Q: What does revPBE give for a (11-20)-cut slab of yttrium orthoaluminate (YAlO3) (ca. 11 Å thick)?
A: The valence band maximum below the vacuum level is 6.32 eV.